neutral Al atom interacting with a neutral Cu atom in vacuum, lowest unrestricted SCF solution located
functional: scalar-relativistic r2SCAN
net number of unpaired spins (2 Å apart): 0.00

Si(110) surface with H termination, neutral C atom on Si's site, lateral cell area of 1.25 nm²
functional: ωB97M-V//r2SCAN+rVV10
remark: r2SCAN+rVV10 missed its lab check
segregation energy from the sixth atomic layer to the top atomic layer (negative if favourable): -1.23 eV
segregation energy from the sixth atomic layer to the second atomic layer (negative if favourable): -0.49 eV
segregation energy from the sixth atomic layer to the third atomic layer (negative if favourable): -0.12 eV
segregation energy from the sixth atomic layer to the fourth atomic layer (negative if favourable): -0.04 eV

Mo(CH2CHCH2)Cp(CO)2 adsorbed on Mo(110) precovered with 4.6 NH per nm², lateral cell area: 1.75 nm²
functional: optB88-vdW//rev-vdW-DF2
remark: the same calculation in rev-vdW-DF2 missed its lab check on clean surfaces; it may split as it lands
change in adsorption energy from the clean surface (positive if weaker): 0.39 eV

gas-phase ligand-exchange reaction Rh(CH2CHCH2)3 + SiH(CH3)3 → RhH(CH2CHCH2)2 + Si(CH2CHCH2)(CH3)3
functional: transition-state theory with Eckart tunneling on ωB97M-V//ωB97X-D3(BJ)
remark: not checked against measurements
log10 of the rate constant in cm³ molecule⁻¹ s⁻¹ (100 °C, high-pressure limit): -33.3
log10 of the rate constant in cm³ molecule⁻¹ s⁻¹ (200 °C, high-pressure limit): -29.6
log10 of the rate constant in cm³ molecule⁻¹ s⁻¹ (300 °C, high-pressure limit): -27.2
log10 of the rate constant in cm³ molecule⁻¹ s⁻¹ (400 °C, high-pressure limit): -25.4